Computed values

BiCaSbSn2 [P2_1/m] by BEEF-vdW -> electronic density of states near the Fermi level (within about 0.4 eV) 0.449 states/eV per atom
CoPt5(10-10) [P-62m], 4.1 Å thick layer by WC (remark: doubtful: it includes the strain energy of another functional's geometry) -> surface energy σ 2.52 J/m²